Calculated properties

DFT (PBE) run on thiospinel Ti₂LiS₄ (remark: doubtful) finished: density of states within about 0.4 eV of the Fermi level = 0.489 states/eV per atom
DFT (PBEsol) run on Ti2NBr [P-6m2], F substituting for N, under -1% of biaxial strain in the (0001) plane (on the ordered crystal's own axes), 1 in 9 finished: density of states within about 0.4 eV of the Fermi level = 0.613 states/eV per atom
DFT (PBE) run on 3R-CaSi2 [R-3m], neutral Si vacancy, under -1.2% of biaxial strain in the (0001) plane, 48-atom cell (remark: doubtful: the average over energy may be far from the value at the Fermi level itself, and can even change the other way) finished: density of states within about 0.4 eV of the Fermi level = 0.283 states/eV per atom
DFT (PBEsol) run on Sn₆CuAu₅ [P3̄m1] finished: density of states within about 0.4 eV of the Fermi level = 0.341 states/eV per atom
DFT-LDA run on YTaC2 [R-3m], Nb substituting for Ta, 1 in 7 finished: density of states within about 0.4 eV of the Fermi level = 0.184 states/eV per atom
r2SCAN meta-GGA run on AlCu₂Ag [P3m1] finished: density of states within about 0.4 eV of the Fermi level = 0.297 states/eV per atom
DFT-LDA run on Ni8GeSi3 [Pm] finished: density of states within about 0.4 eV of the Fermi level = 0.415 states/eV per atom
DFT (PBE) run on alpha-Ta, neutral Ta self-interstitial, simulation box of 32 atoms finished: density of states within about 0.4 eV of the Fermi level = 1.063 states/eV per atom
DFT (PBE) run on CrCo₂Si [Fm3̄m], substitutional Sn on the Si site, 1 out of 8 finished: density of states within about 0.4 eV of the Fermi level = 0.636 states/eV per atom, net spin moment of the cell = 32 μB, largest spin moment on one atom = 2.061 μB
DFT (PBE) run on Pd₄Si₃Ge [Pm] finished: density of states within about 0.4 eV of the Fermi level = 0.267 states/eV per atom
DFT (PBEsol) run on SnCdTe₃ [R3m], substitutional Sb on the Sn site, 25% Sb-doped finished: density of states within about 0.4 eV of the Fermi level = 0.582 states/eV per atom
DFT (PBEsol) run on CuAl7 [P2/m], neutral Cu vacancy, 32-atom cell finished: density of states within about 0.4 eV of the Fermi level = 0.387 states/eV per atom
DFT (PBEsol) run on CuAl₂ [P3̄m1], substitutional Li on the Cu site, +2% equibiaxial strain in (0001) ∥ cubic {111}, replacing 1 in every 9 finished: density of states within about 0.4 eV of the Fermi level = 0.310 states/eV per atom
DFT (PBE) run on InGaTe2 [R-3m], Pb substituting for In, 1 in 7 finished: density of states within about 0.4 eV of the Fermi level = 0.387 states/eV per atom
DFT (PBE) run on IrRh₃O₈ [C2/m] finished: density of states within about 0.4 eV of the Fermi level = 0.551 states/eV per atom
DFT (PBEsol) run on NbFeBa₂O₆ [P4/mmm], substitutional F on the O site (next to 2 Fe), 8.33% F-doped (remark: not the ground state) finished: density of states within about 0.4 eV of the Fermi level = 0.254 states/eV per atom, spin polarisation near the Fermi level = -41.59 %, net spin moment of the cell = 7.874 μB, largest spin moment on one atom = 3.408 μB
DFT (PBE) run on TaSiC₂ [P3m1], substitutional P on the C site (next to 3 Si and 1 Ta), 1 out of 18 finished: density of states within about 0.4 eV of the Fermi level = 0.353 states/eV per atom
TPSS run on hexagonal close-packed Zr, neutral interstitial H atom, simulation box of 36 atoms finished: density of states within about 0.4 eV of the Fermi level = 1.100 states/eV per atom
AM05 run on NbTi₃B₄ [Pm], neutral Nb on the Ti site (site 2 of 3), -2.4% biaxial epitaxial strain on (010) (ordered-phase indexing), 32-atom simulation cell finished: density of states within about 0.4 eV of the Fermi level = 0.445 states/eV per atom
DFT (PBEsol) run on NiBaS₂ [P4/nmm] finished: density of states within about 0.4 eV of the Fermi level = 0.550 states/eV per atom
DFT (PBEsol) run on MoWTaN₃ [P3m1], substitutional C on the N site (next to 3 Mo and 3 W), 1 out of 12 finished: density of states within about 0.4 eV of the Fermi level = 0.428 states/eV per atom
DFT (PBE) run on TiHf₂C₃ [P3̄m1], substitutional Mn on the Ti site, 1 out of 4 finished: density of states within about 0.4 eV of the Fermi level = 0.166 states/eV per atom, spin polarisation near the Fermi level = -3.49 %, net spin moment of the cell = 2.67 μB, largest spin moment on one atom = 2.372 μB
DFT (PBEsol) run on NiSi [Pmmn], substitutional Zn on the Ni site, +0.75% equibiaxial strain parallel to (001), Zn doping level 25% finished: density of states within about 0.4 eV of the Fermi level = 0.373 states/eV per atom
TPSS run on IrO2 [P42/mnm], W substituting for Ir, 1 in 8 finished: density of states within about 0.4 eV of the Fermi level = 0.458 states/eV per atom
DFT (PBEsol) run on Li4SO3 [P3m1] finished: density of states within about 0.4 eV of the Fermi level = 0.068 states/eV per atom, highest zone-centre vibration of the computed cell = 754.5 cm⁻¹
MS2 run on GaAuMg [P31m], substitutional Cu on the Au site (next to 6 Ga and 3 Mg), 1 out of 9 finished: density of states within about 0.4 eV of the Fermi level = 0.288 states/eV per atom
DFT (PBEsol) run on Co₆MgSi₄Ge₂ [P3m1] finished: density of states within about 0.4 eV of the Fermi level = 0.495 states/eV per atom
r2SCAN meta-GGA run on NbTiSr₂O₆ [I4/m], substitutional K on the Sr site, 1 out of 6 finished: density of states within about 0.4 eV of the Fermi level = 0.188 states/eV per atom
DFT (PBEsol) run on Zr₈C₃N₅ [Cm] finished: density of states within about 0.4 eV of the Fermi level = 0.277 states/eV per atom
DFT (PBEsol) run on Li₂Ca [I4₁/amd] finished: density of states within about 0.4 eV of the Fermi level = 0.765 states/eV per atom
r2SCAN meta-GGA run on Si₄C₃Ge [Amm2] finished: density of states within about 0.4 eV of the Fermi level = 0.098 states/eV per atom
rVV10 run on TiTaRe2 [Fm-3m] finished: density of states within about 0.4 eV of the Fermi level = 0.532 states/eV per atom